{"compound": "monoclinic In2Ge2O7", "method": "DFT-r2SCAN", "In 5s PDOS per atom integrated over occupied states": 0.5, "occupied In 5s band centre relative to the VBM [eV]": -4.74, "In 5p PDOS per atom integrated over occupied states": 0.7, "occupied In 5p band centre relative to the VBM [eV]": -2.89, "Ge 4s PDOS per atom integrated over occupied states": 0.5, "occupied Ge 4s band centre relative to the VBM [eV]": -6.93}
{"compound": "Sc3Cu4Sn4", "space_group": "Immm, no. 71", "method": "DFT-r2SCAN", "Sc 3d PDOS per atom integrated over occupied states": 1.9, "mean energy of the filled scandium 3d states measured from the Fermi level [eV]": -1.87, "Cu 3d PDOS per atom integrated over occupied states": 9.7, "mean energy of the filled copper 3d states measured from the Fermi level [eV]": -3.45, "Sn 5s PDOS per atom integrated over occupied states": 1.4, "mean energy of the filled tin 5s states measured from the Fermi level [eV]": -8.08}
{"compound": "NiCrAsO6", "space_group": "P4_2nm, no. 102", "method": "r2SCAN+U", "Ni 3d PDOS per atom integrated over occupied states": 8.1, "mean energy of the filled nickel 3d states measured from the Fermi level [eV]": -3.37, "Cr 3d PDOS per atom integrated over occupied states": 3.9, "mean energy of the filled chromium 3d states measured from the Fermi level [eV]": -3.59, "As 4s PDOS per atom integrated over occupied states": 0.6, "mean energy of the filled arsenic 4s states measured from the Fermi level [eV]": -10.33}
{"compound": "BiMgO3", "space_group": "Pnma, no. 62", "method": "DFT-r2SCAN", "Bi 6s PDOS per atom integrated over occupied states": 1.5, "mean energy of the filled bismuth 6s states measured from the Fermi level [eV]": -9.11, "Bi 6p PDOS per atom integrated over occupied states": 1.3, "mean energy of the filled bismuth 6p states measured from the Fermi level [eV]": -4.66, "O 2p PDOS per atom integrated over occupied states": 5.1, "mean energy of the filled oxygen 2p states measured from the Fermi level [eV]": -3.14}
{"compound": "NaYF4", "space_group": "P4/mmm", "method": "DFT-r2SCAN", "Y 4d PDOS per atom integrated over occupied states": 0.9, "occupied Y 4d band centre relative to the VBM [eV]": -2.40, "F 2p PDOS per atom integrated over occupied states": 5.6, "occupied F 2p band centre relative to the VBM [eV]": -1.52}
{"compound": "CsSrI3", "space_group": "Cmcm, no. 63", "method": "r2SCAN+rVV10", "Cs 5p PDOS per atom integrated over occupied states": 6.0, "occupied Cs 5p band centre relative to the VBM [eV]": -7.06, "I 5p PDOS per atom integrated over occupied states": 5.7, "occupied I 5p band centre relative to the VBM [eV]": -0.90}
{"compound": "C8H40N4O16P4", "space_group": "P2_1/c, no. 14", "method": "r2SCAN+rVV10", "C 2p PDOS per atom integrated over occupied states": 3.2, "occupied C 2p band centre relative to the VBM [eV]": -4.09, "H 1s PDOS per atom integrated over occupied states": 0.6, "occupied H 1s band centre relative to the VBM [eV]": -5.17, "P 3p PDOS per atom integrated over occupied states": 1.1, "occupied P 3p band centre relative to the VBM [eV]": -4.85}
{"compound": "CaBi2Ta2O9", "space_group": "Cmc21", "method": "DFT-r2SCAN", "Bi 6s PDOS per atom integrated over occupied states": 1.8, "occupied Bi 6s band centre relative to the VBM [eV]": -7.75, "Bi 6p PDOS per atom integrated over occupied states": 1.3, "occupied Bi 6p band centre relative to the VBM [eV]": -3.14, "Ta 5d PDOS per atom integrated over occupied states": 2.3, "occupied Ta 5d band centre relative to the VBM [eV]": -3.76}